crystal  space group  case  method  remark  theoretical smallest direct gap [eV]
Cs2Hg2Te3  C2/m  -  HSE03  -  0.798
Cu2CdGeTe4  I-42m  -1% strain applied along the [001] axis  B1WC  -  0.671
LaAlS3  R-3c  +3% uniaxial strain along [1-100], other dimensions held  MN15  doubtful: the cells may differ in a second way, such as a distortion that only some of them made, so their differences needn't come from the stated change  4.058
Na2YBiTe4  P2/m  -  vdW-DF-C09  -  1.477